We ran DFT (r2SCAN) on orthorhombic NiCuZn$_{2}$ (#59) and found that its density of states at the Fermi level is 0.37 per eV per atom. When tetragonal Y$_{6}$PdAl$_{2}$ (#136) is calculated with DFT (r2SCAN), the density of states at the Fermi level is 0.77 per eV per atom.